crystal; symmetry; system; functional; result
Rh2CuAl; No. 225; -; DFT (r2SCAN); "density of states within about 0.2 eV of the Fermi energy 0.903 states/eV per atom; average band velocity magnitude at E_F 3.824 10⁵ m/s"
Mg3Au2In; No. 26; (110) surface plane, 7.9 Å film; hybrid DFT (HSE06); computed energy gap 0.00 eV
Y3Pt2Ni; No. 11; (010) surface plane, 8.7 Å film; r²SCAN+rVV10; computed energy gap 0.00 eV
MgHfPt2Sb2; No. 122; -; DFT (r2SCAN); volume 21.2 Å3/atom